Calculated properties

orthorhombic Ta11Nb (space group Cmmm), Pb at the Ta position (site 2 of 5), 4.55% Pb substitution
functional: HSE06 hybrid DFT
near-Fermi-level density of states (DOS, window half-width ≈ 0.4 eV): 0.794 states/eV per atom

triclinic Cs3YF6 (space group P-1), O at the F position (site 1 of 3), substitution level 1/18
functional: HSE06 hybrid DFT
remark: doubtful
computed largest eigenvalue gap in the neighborhood of the Fermi level: 3.608 eV

Cs5Nb2S4Br9 (space group Immm), neutral Nb-on-Br antisite (site 1 of 3), 40-atom cell
functional: HSE06 hybrid DFT
remark: doubtful: two programs disagree under PBEsol
maximum local spin moment: 4.587 μB

AgAu2VSe4 (space group P-42m)
functional: HSE06 hybrid DFT
formation enthalpy: -0.37 eV atom⁻¹

tetragonal Ca5Mg4Al (space group P4/mmm)
functional: DFT (PBEsol)
V/N: 29.0 Å^3/atom

monoclinic La3Al4Ge2(010) slab (space group C2/m), film thickness 4.3 Å
functional: HSE06 hybrid DFT
near-Fermi-level density of states (DOS, window half-width ≈ 0.2 eV): 0.436 states/eV per atom

rhombohedral BaNiCu2 (space group R-3m), Pd at the Cu position, substitution level 1/16
functional: r²SCAN+rVV10
remark: doubtful: it includes the strain energy of another functional's geometry
ΔE_sub: -0.72 eV

rhombohedral La2MnIr3 (space group R-3m)
functional: r²SCAN+rVV10
near-Fermi-level density of states (DOS, window half-width ≈ 0.4 eV): 0.643 states/eV per atom
spin polarization near the Fermi level: -6.43 %
maximum local spin moment: 3.704 μB

scheelite LuVO4, Sr at the Lu position, substitution level 1/4
functional: r²SCAN+rVV10
total spin magnetic moment of the cell: 1 μB
maximum local spin moment: 0.171 μB

Pb5SnTe6 (space group P-3m1), In substituting for Pb (site 1 of 3), 1 in 15
functional: HSE06 hybrid DFT
remark: doubtful: it includes the strain energy of another functional's geometry
ΔE_sub: 0.56 eV

V2IrCo2 (space group P4/mbm)
functional: DFT (PBEsol)
formation enthalpy: -0.27 eV atom⁻¹

monoclinic CdHgMgO3 (space group Cc)
functional: r2SCAN meta-GGA
CBM effective mass: 0.17 m_0